Calculated properties

formula	space group	theory	result
IrSI	F-43m, cubic	r2SCAN meta-GGA	computed band-gap energy 1.35 eV
delafossite LaCuO2	R-3m	HSE06, of the electrons alone, at long wavelengths	birefringence 0.125; refractive index 2.001
rubidium dichloroiodide	R-3m, rhombohedral	r2SCAN+rVV10	ρ_calc 3.67 g/cm³; formation energy ΔE_cp relative to the most competing phases 13 meV per atom; E_coh per atom 2.54 eV/atom
Li2BaCdP2	P3m1, trigonal	the Wannier-Mott model (on r2SCAN's masses and permittivity)	excitonic binding energy E_B from the Mott–Wannier model 0.017 eV; Wannier-Mott exciton radius 47.7 Å
NaLi2PH2	Pmc21	r2SCAN+rVV10	ρ_calc 1.51 g/cm³; formation energy ΔE_cp relative to the most competing phases 54 meV per atom; E_coh per atom 2.54 eV/atom
SnBrF	Aem2, orthorhombic	r2SCAN, of the electrons alone, at long wavelengths	birefringence 0.244; refractive index 2.184
P2S3	C2	DD-r2SCANH	bandgap difference (lowest direct − fundamental, DD-r2SCANH) 0.02 eV
CsAgSe	P63/mmc, hexagonal	HSE06+D3	computed band-gap energy 1.35 eV